Simulation summary

crystal, symmetry, system, theory, remark, result
orthorhombic ordered Si0.5Ge0.25Sn0.25, Pmm2, +3% (001) biaxial strain, B3PW91, -, calculated direct band gap 1.291 eV
monoclinic C4 Ge2 Si3 Sn3, Cm, -, LDA, doubtful: it includes the strain energy of another functional's geometry, E_form 0.58 eV per atom